DFT results

hydroxylated (111)-oriented slab of bixbyite Y2O3 with 3.1 bridged OH groups per nm², surface Y atom (bonded to 6 O, and to S of the adsorbate; 1.5 Å below the adsorbate-free surface's top heavy atom) beside reacted EtSH (split into C2H5S (on Y) and H (on O)), coverage 0.52 per nm² by PBEsol ΔSCF on r2SCAN+rVV10 geometries (remark: its lab check passed, but had no case like this; other products may be lower; less sure for a transition metal in a compound) → yttrium 3d5/2 core-electron binding energy shift (ΔCEBE) from the same level in the substrate 0.56 eV
amorphous In-Ga oxide (In:Ga = 1:5), O atom (bonded to 3 Ga at 1.82 to 1.93 Å), defect-free, quenched sample 6 by HSE06 on r2SCAN geometries (remark: such values missed their lab check; a learned potential made the glass) → oxygen-17 quadrupolar coupling C_Q 6.54 MHz
amorphous In-Ga-Zn oxide (In:Ga:Zn = 1:2:1), O atom (bonded to 2 In and 2 Zn at 1.90 to 2.22 Å), defect-free, quenched sample 5 by r²SCAN (remark: such values missed their lab check; a learned potential made the glass; the sign means little, as η is near 1) → oxygen-17 quadrupolar coupling C_Q -1.30 MHz, asymmetry parameter η of the electric field gradient tensor 0.94
O interstitial near the polar-face interfaces of SiO2 on 4H-SiC, model 3, 5.6 Å into the 4H-SiC from interface 1, the Si face, (0001), of 4H-SiC against SiO2, bonded to 1 C + 2 Si at charge +2, bonded to 4 Si at charge -2 by r²SCAN (remark: one site in one model; a charge may be bound only by the small cell; its depth differs with its charge; the same calculation in HSE06 missed its lab check) → Hubbard U of the defect level, U_eff, with q = 0 as the middle charge state 3.05 eV, Hubbard U of the defect level, U_eff, with q = -1 as the middle charge state -1.77 eV